Simulation summary

Ge5Si in P31m, In substituting for Si, 1-in-6 replacement by r2SCAN meta-GGA (remark: doubtful) → substitution energy 0.52 eV
Y3CuSiS7 in P63 by OFR2 → calculated widest gap near the Fermi level 1.857 eV, calculated gap between filled and empty levels 1.857 eV